crystal  symmetry  case  theory  quadrupole coupling eQVzz/h of ²⁷Al [MHz]  net spin on the atom (in its Voronoi cell) [electrons]
wurtzite aluminum nitride  -  Ti-O pair (Ti_Al–O_N), charge -1, spin 3/2, about C1 symmetry, nucleus: Al with 4 N at 1.87 to 1.90 Å, 5.3 Å from the atom with the most spin  r²SCAN on HSE06 geometries  2.50  0.010
alpha-Al2O3  R-3c  N on O's site next to Zr on Al's site, charge -1, spin 1/2, about C1 symmetry, nucleus: Al with 6 O at 1.84 to 2.00 Å, 3.47 Å from the atom with the most spin  DD-PBE0 on HSE06 geometries  -6.90  0.005